Compound, Case, Method, Remark, "Change in forward barrier height due to zero-point energy, for hydrogen [eV]", Zero-point energy contribution to the forward reaction barrier for deuterium [eV], ΔZPE of the reverse barrier with hydrogen [eV], "Change in reverse barrier height due to zero-point energy, D case [eV]", "Zero-point energy correction to the reaction energy, with hydrogen [eV]", "Zero-point energy correction to the reaction energy, with deuterium [eV]"
O₂Si-back-bonded Si dangling bond near the SiO₂/Si(110) interface, "1.4 Å into the amorphous SiO2 from interface 1, total charge 0, reaction: among the atoms of Si• + H2S, a step that breaks S-H and forms Si-H", DFT (r2SCAN), one path at one site in one model; a more direct path may be much lower; the reactants have a lower arrangement; the products have a lower arrangement; only H's modes are counted; not checked against measurements, -0.086, -0.061, -0.089, -0.063, 0.003, 0.002
an O vacancy near the interface of amorphous Al2O3 on ZnO(11-20), "5.5 Å into the ZnO from interface 1, total charge 0, reaction: the O vacancy + H2 → 2 H on its cations", DFT (r2SCAN), one path at one site in one model; only H's modes are counted; not checked against measurements, -0.143, -0.101, -0.077, -0.054, -0.066, -0.047
"N dangling bond with two Si back-bond partners near the nitrided SiO₂ on Si₀.₇₅Ge₀.₂₅(110) interface, the Si₀.₇₅Ge₀.₂₅ strained to Si", "0.3 Å into the amorphous SiO2 from interface 2, total charge 0, reaction: N-H → bare N + H on a nearby anion", DFT (r2SCAN), "one path at one site in one model; only H's modes are counted, with one too many at the saddle; not checked against measurements", -0.110, -0.078, -0.099, -0.070, -0.011, -0.008
Si dangling bond backed by O_2Ge in the interface region of SiO₂ on the Ge(001) substrate, "1.1 Å into the amorphous SiO2 from interface 2, total charge 0, reaction: Si• + NH3 → Si-NH2 + H", DFT (r2SCAN), "one path at one site in one model; the bonds that change differ from those named; the released atom ends up bonded, not free; the products have a lower arrangement; only H's modes are counted; not checked against measurements", -0.239, -0.169, -0.061, -0.043, -0.178, -0.126